Q: What does SG4 give for Pb3Si5Ge8 (R3m)?
A: The density of states within about 0.4 eV of the Fermi level is 0.175 states/eV per atom.

Q: What does HSE give for Sn2Ge7Si3 (P3m1) (strained +3% in shear between [1-100] and [11-20])?
A: The calculated band gap is 0.16 eV.

Q: What does r²SCAN give for Al2ZrO5 (Cmcm)?
A: The volume is 11.1 Å³/atom.

Q: What does r²SCAN give for Cd5SSe3Te (R3m)?
A: The density is 6.801 g/cm³, the mean distance to the nearest neighbour is 2.834 Å, the lattice constant a is 4.033 Å, the lattice constant c is 49.84 Å and the mean distance from the Cd site to its 6 nearest neighbours is 2.862 Å.

Task: estimate the HSE12s result for the Ca-Ru-Sn compound CaRuSn (P4/nmm).
Answer: density of states within about 0.2 eV of the Fermi level 0.237 states/eV per atom

Task: estimate the AFQMC result for Sr2HFCl2 (P-4m2).
Answer: cohesive energy 4.269 eV/atom

Task: estimate the HSE result for W3MoSe8 (P-6m2) (on the lattice of W3MoS8).
Answer: calculated smallest direct gap 2.075 eV

Q: What does GGA-PBEsol give for chalcopyrite CuBSe2 (I-42d) (+1.5% biaxial strain in the (001) plane, other dimensions held)?
A: The lowest optical phonon at the zone centre (negative if imaginary) is 74.37 cm⁻¹, the mean electronic relative permittivity is 9.985 and the long-wavelength refractive index (mean over directions) is 3.160.

Q: What does MACE-MPA-0 (machine-learned potential) give for the Mn-Mo-Al compound MnMoAl (P4/nmm)?
A: The shear modulus (Hill average) is 73.47 GPa, the Young's modulus (Hill average) is 187.2 GPa, the elastic constant C11 is 199.1 GPa, the elastic constant C12 is 102.1 GPa, the elastic constant C13 is 106.2 GPa and the elastic constant C33 is 219.3 GPa.

Task: estimate the AM05 result for Ag2B (silver boride) (P63/mmc).
Answer: lowest optical phonon at the zone centre (negative if imaginary) 59.66 cm⁻¹

Task: estimate the GGA-PBEsol result for LaIn2HgSi (lanthanum indium mercury silicide) (I4mm) (remark: without LO-TO splitting).
Answer: highest zone-center phonon 275 cm-1

Q: What does DD-RSH-CAM give for In3BP4 (P-4m2)?
A: The calculated smallest direct gap is 0.869 eV.

Q: What does GGA-PBEsol give for the Pd-In compound Pd2In (P-1)?
A: The volume is 16.1 Å³/atom.

Task: estimate the r²SCAN result for Ca6Sn2O (calcium tin oxide) (Fm-3m) (remark: without LO-TO splitting).
Answer: highest zone-center phonon 327 cm-1

Task: estimate the PBEsol+DMFT result for LaCoC2 (lanthanum cobalt carbide) (Amm2).
Answer: calculated band gap 0.00 eV

Q: What does MACE-MPA-0 (machine-learned potential) give for VGaO2 (vanadium gallium oxide) (R-3m) (remark: doubtful: it relaxed to a cell whose proportions differ from the given one's by over 8%; without LO-TO splitting)?
A: The highest zone-center phonon is 481 cm-1.

Q: What does LDA give for CsLiSe (cesium lithium selenide) (P4/nmm)?
A: The elastic constant C13 is 18.07 GPa, the elastic constant C33 is 37.43 GPa, the elastic constant C44 is 11.76 GPa, the Poisson's ratio (Hill average) is 0.258, the longitudinal speed of sound in a polycrystal is 3.126 km/s and the transverse speed of sound in a polycrystal is 1.784 km/s.

Task: estimate the GGA-PBEsol result for the La-In-Zn-Sn compound LaInZnSn (Pmmm).
Answer: density of states within about 0.2 eV of the Fermi level 0.482 states/eV per atom, shear modulus (Hill average) 33.94 GPa, Young's modulus (Hill average) 85.91 GPa, Drude plasma energy (mean over directions) 5.625 eV, resistivity times mean free path, ρλ (mean over directions) 12.46 10⁻¹⁶ Ω m² and Poisson's ratio (Hill average) 0.266

Task: estimate the GGA-PBEsol result for Pt2CuAs (platinum copper arsenide) (Fm-3m).
Answer: lowest optical phonon at the zone centre (negative if imaginary) 97.28 cm⁻¹

Task: estimate the GGA-PBEsol result for ZrTi2VN4 (zirconium titanium vanadium nitride) (R3m).
Answer: formation energy -1.69 eV/atom

Task: estimate the HSE result for Sc4Te5S (P-1).
Answer: energy of mixing from Sc2S3 and Sc2Te3 in the C2/c structure 33.7 meV/atom

Q: What does r²SCAN give for the Ir-Co-Al compound Ir2CoAl3 (P4/mmm)?
A: The density of states within about 0.2 eV of the Fermi level is 0.181 states/eV per atom, the spin polarisation near the Fermi level is 36.31 % and the largest spin moment on one atom is 0.706 μB.

Task: estimate the GGA-PBEsol result for SrPbF6 (strontium lead fluoride) (R-3).
Answer: lowest optical phonon at the zone centre (negative if imaginary) 71.78 cm⁻¹, mean electronic relative permittivity 2.836, long-wavelength refractive index (mean over directions) 1.684 and birefringence (extraordinary less ordinary index) 0.092

Task: estimate the WC result for the Hf-Ti-Mo-Co compound HfTiMoCo (P4mm) (at the lattice parameters of HfTiMoPt).
Answer: magnetic moment 0.10 μB/atom

Q: What does MACE-MPA-0 (machine-learned potential) give for TiTaGe2Si2 (C2/m)?
A: The formation energy is -0.30 eV/atom.

Task: estimate the SevenNet-0 (machine-learned potential) result for Cu2Zn3O5 (copper zinc oxide) (R3m).
Answer: shear modulus (Hill average) 26.18 GPa, Young's modulus (Hill average) 73.49 GPa, elastic constant C11 182.3 GPa, elastic constant C12 116.4 GPa, elastic constant C13 92.35 GPa and elastic constant C33 177.6 GPa

Q: What does GGA-PBEsol give for Ca4Au4As3P (Cm)?
A: The volume is 21.4 Å³/atom.

Q: What does OFR2 give for Y3ScO6 (yttrium scandium oxide) (R-3) (under uniaxial strain of -1% in the [11-20] direction)?
A: The calculated band gap is 4.62 eV.

Q: What does PET-MAD-S 1.6 (machine-learned potential) give for Hf2AlSi2 (Immm) (+1.6% biaxial strain in the (010) plane, other dimensions held) (remark: without LO-TO splitting)?
A: The highest zone-center phonon is 442 cm-1.

Task: estimate the WC+SOC result for wurtzite AlAs (P63mc) (-3.6% uniaxial strain along [0001]).
Answer: calculated smallest direct gap 1.172 eV
Experimentally, unstrained AlAs (cubic, F-43m) has a smallest direct gap of 2.95 eV.

Q: What does HSE give for VHfCSi (Pmn21) (remark: doubtful: it includes the strain energy of another functional's geometry)?
A: The formation energy is -0.44 eV/atom.

Task: estimate the PET-MAD-S 1.6 (machine-learned potential) result for ordered SrSe0.75Te0.25 (I4/mmm).
Answer: elastic constant C44 20.64 GPa, Poisson's ratio (Hill average) 0.230, longitudinal speed of sound in a polycrystal 4.135 km/s, transverse speed of sound in a polycrystal 2.448 km/s and elastic Debye temperature 253.1 K